| compound | case | functional | remark | avg. ICOHP (Au–Au back bonds, intact), before modification, surface Au binding 1 added O [eV] | avg. ICOHP (Au–Au back bonds, intact), after modification, surface Au bound to 1 added O [eV] |
|---|---|---|---|---|---|
| initially bare Au(111), after adsorbing 20.6 O per nm² | 0.87 nm² cell | r2SCAN+rVV10 | a rebuilt layer, which a real surface needn't reach; from a provisional projection | -0.67 | -0.68 |